Computed values

Within DD-r2SCANH, a neutral P vacancy (site 2 of 3) in GaAl5P6 in P-4m2 (48-atom cell) is found to have a computed gap between filled and empty levels of 0.000 eV and a largest spin moment on one atom of 0.074 μB.